{"formula": "Ga dangling bond (backed by three N) with added OH near the interface of SiO2 on the polar faces of GaN", "case": "distance from interface 1 0.7 Å, within GaN, (0001) Ga-face in contact with SiO₂", "xc": "HSE06 hybrid DFT", "remark": "one site in one model; shallow levels aren't counted; a lower structure may be missing; the passivant also bonds to other atoms; the defect moves or rebonds away from this site", "stable charge with the Fermi level at the VBM of GaN [e]": 2, "stable charge with the Fermi level at the CBM of GaN [e]": 0.00}
{"formula": "free-standing wurtzite (P6_3mc) AlN(112̄0) slab with 10 cation layers", "case": "double-sided H₂O adsorption, 3 per side per 27 Å² cell", "xc": "r²SCAN+rVV10", "remark": "not checked against measurements; sensitive to the arrangement of H", "magnitude of the difference between its faces' vacuum levels [eV]": 0.00, "change in ionisation energy from the bare film (from the bulk band edge, mean of both faces) [eV]": -0.02}
{"formula": "In-Ga-Zn oxide (amorphous, 2:1:2 metal atomic ratio)", "case": "Zn atom (bonded to 4 O; 3.07 Å from the defect) at interstitial H (charge -1; as H on metal; nearest metals In at 1.9 Å, In at 2.0 Å, Zn at 3.1 Å, Zn at 3.3 Å and Zn at 3.5 Å)", "xc": "HSE06 on r²SCAN geometries", "remark": "such values missed their lab check; a learned potential made the glass; usually not the lowest form at this charge; includes a lasting rearrangement of the glass", "quadrupole coupling C_Q of ⁶⁷Zn [MHz]": -24.0}
{"formula": "C segregated at the Σ3 (111)[11̄0] symmetric tilt grain boundary in fcc Rh", "case": "solute coverage of one atom per 0.75 nm²", "xc": "RPBE", "remark": "only its sign in r2SCAN was checked against measurements", "Rice-Wang change in the work of separation per solute atom (negative if embrittling) (solute left where the cleavage finds it) [eV]": -0.28}